Simulation summary

According to PBEsol, Pt2Pd2Zn (C2/m, no. 12) has an average volume per atom of 14 Å³ per atom.
According to PET-OMAD-S+D3(BJ) (machine-learned potential), Ca2BeSbBi (Cmc21, no. 36) has a Voigt–Reuss–Hill shear modulus of 30.14 GPa, a Hill Young's modulus EH of 74.34 GPa, a Poisson's ratio νH in the Hill approximation of 0.233, a speed of sound (longitudinal, polycrystalline) of 3.929 km/s, a speed of sound (shear waves, polycrystal) of 2.318 km/s and an elastic-constant Debye temperature TD of 262.0 K.
According to AM05, Sr2ZnO2Cl2 (C2/m, no. 12) has an average volume per atom of 20 Å³ per atom.
According to HSE06, BaSr2Ga4O9 (R32) has a theoretical VBM–CBM gap of 4.0 eV.
According to LDA, Al2Sn2Se3S (Fmm2) (-3% uniaxial strain along [010]) has a density of states within about 0.2 eV of the Fermi energy of 0.233 states/eV per atom, a strain-induced change in total energy of 2.909 meV per atom and a uniaxial stress (tension positive) of -1.414 GPa.
At the HSE06 level, Zn2SSe (P3m1, no. 156) (uniaxially strained by +1.5% along [0001]) shows a theoretical lowest direct bandgap of 2.580 eV.
At the LDA level, CdSiN2 (I-42d, no. 122) (under an applied pressure of 15 GPa) (remark: without LO-TO splitting) shows a top zone-centre optical mode of 984 1/cm.
According to PBEsol, Rb2AsOF5 (I4mm, no. 107) has an average volume per atom of 18 Å³ per atom.